formula, space group, system, functional, remark, result
LiTl2TiCl6, P-3m1, "(10-10) surface, 5.9 Å film", HSE06, -, mean distance to the nearest neighbour 2.574 Å; distance between the film's outermost nuclei 3.815 Å; shortest distance between two atoms 2.372 Å
Ca3CoIn3Sn2, P-62m, -, HSEsol, -, density of states within about 0.4 eV of the Fermi level 0.252 states/eV per atom
CsKAgSb, Ama2, "neutral Cu interstitial defect (Cu_i), 32-atom supercell", PBEsol, -, largest shift of a host atom 1.027 Å
(10-10) V4In2CN surface, P-3m1, 5.2 Å thick, PBEsol, -, mean distance to the nearest neighbour 2.172 Å; distance between the film's outermost nuclei 4.857 Å; shortest distance between two atoms 1.909 Å
PtPd8, I4/mmm, -, HSE12, -, density of states within about 0.4 eV of the Fermi level 1.156 states/eV per atom
CaLaN4, C2, "neutral H interstitial defect (H_i), 24-atom supercell", HSE06, -, density of states within about 0.4 eV of the Fermi level 0.345 states/eV per atom
(110) Ga3N2P surface, Cmc21, 10.2 Å thick, MACE-MPA-0 (machine-learned potential), -, surface energy 0.70 J/m²
(110) half-Heusler MgPdSb surface, -, 11.1 Å thick, vdW-DF2, -, work function 4.33 eV
Ca3AsP2, P-62m, "neutral As self-interstitial (As_i), 36-atom supercell, referenced to the pure elements", HSE06, doubtful: it includes the strain energy of another functional's geometry, formation energy 1.65 eV
(010) In3Ga2P2As3 surface, Cm, 6.2 Å thick, HSE06, -, ionization energy 5.47 eV
ScIn2Se4, R-3m, "nanosheet, 1-layer-thick film", LDA, doubtful: it includes the strain energy of another functional's geometry, formation energy -0.81 eV per atom
(001) Y2Zr2N3 surface, C2/m, 11.1 Å thick, r2SCAN+D3(BJ)-ATM+SOC, -, density of states within about 0.2 eV of the Fermi level 0.615 states/eV per atom
Si2GeO6, C2, -, PBEsol, -, shear modulus (Hill average) 33.09 GPa; Young's modulus (Hill average) 75.68 GPa; energy of mixing from SiO2 and GeO2 in the P3221 structure 10.22 meV/atom; longitudinal speed of sound in a polycrystal 5.008 km/s; transverse speed of sound in a polycrystal 3.231 km/s; elastic Debye temperature 448.1 K
Ga2TeS, -, "Cd substituting for Ga (next to 1 Ga, 1 S and 2 Te) in a sheet, 1 in 16", HSE06, -, calculated widest gap near the Fermi level 1.828 eV; calculated gap between filled and empty levels 0.000 eV
Hf3PtS8, -, "neutral Hf vacancy (VHf) (site 1 of 2) in a sheet, 36-atom supercell", HSE06, -, electron affinity 4.68 eV
CrSbSe, P213, -, PBEsol, -, calculated widest gap near the Fermi level 0.588 eV; calculated gap between filled and empty levels 0.588 eV
(10-10) Hf6CuTe2 surface, P-62m, 6.5 Å thick, vdW-DF3-opt1, -, work function 3.88 eV
SrCa2ZnO4, Cmcm, "substitutional Ga on the Zn site (GaZn), Ga doping level: 25%", r2SCAN, -, lattice constant a 3.415 Å; lattice constant b 11.45 Å; lattice constant c 11.73 Å; mean distance from the doped site to its 4 nearest neighbours 1.920 Å; change in volume per atom 1.806 %
(10-10) ScZrIn surface, P63/mmc, 4.3 Å thick, r2SCAN+D3(BJ)-ATM, "doubtful: the cells may differ in a second way, such as a distortion that only some of them made, so their differences needn't come from the stated change", density of states within about 0.2 eV of the Fermi level 1.472 states/eV per atom
(100) MgH2OCl2 surface, Pnma, 4.4 Å thick, r2SCAN, -, surface energy 0.25 J/m²
Hf2AsP, R3m, "neutral As vacancy (VAs), 52-atom supercell", r2SCAN, -, mean outward shift of the defect site's first shell of neighbours 0.058 Å; largest shift of a host atom 0.154 Å
LaRu2GeN, Cmcm, "neutral Ge vacancy, 30-atom cell", optB88-vdW, -, density of states within about 0.4 eV of the Fermi level 0.624 states/eV per atom
YPd9In2, P4/mmm, "substitutional Ni on the Pd site (NiPd) (site 4 of 4), on 1 of 18 sublattice sites", SOGGA, doubtful: it includes the strain energy of another functional's geometry, substitution energy 0.80 eV
Si8CGe7, Cm, "neutral Ge-on-Si antisite (site 2 of 6), 32-atom cell", PBEsol, -, density of states within about 0.4 eV of the Fermi level 0.093 states/eV per atom
ε-trinickel nitride, -, "substitutional Cu on the Ni site (CuNi), on 1 of 18 sublattice sites", r2SCAN+rVV10, -, density of states within about 0.4 eV of the Fermi level 0.577 states/eV per atom
Cu2BiInSe4, I-42m, "neutral Se-on-Bi antisite defect (SeBi), 32-atom supercell", PBEsol, -, calculated widest gap near the Fermi level 0.440 eV; calculated gap between filled and empty levels 0.000 eV
Sc2Mn3Fe, P63/mmc, "substitutional Mg on the Sc site (MgSc), on 1 of 12 sublattice sites", PBEsol+DMFT, -, largest lasting moment of a d shell in the paramagnet 0.595 μB; largest instantaneous moment of a d shell 2.133 μB
Ta7MoSi4, Imma, far pair, HSE06, -, density of states within about 0.4 eV of the Fermi level 0.464 states/eV per atom
Pt2AgS3, P-3m1, -, SCAN, -, calculated widest gap near the Fermi level 0.366 eV; calculated gap between filled and empty levels 0.366 eV
β-MoB2, R-3m, "Pd substituting for Mo, 12.5% Pd", HSE06, -, density of states within about 0.4 eV of the Fermi level 0.279 states/eV per atom
(11-20) calcium zirconium trioxide surface, R3c, 5.6 Å thick, HSEsol, -, calculated smallest direct gap 4.885 eV
(001) Ti5Ru6Sb surface, Immm, 19.6 Å thick, HSEsol, -, work function 4.79 eV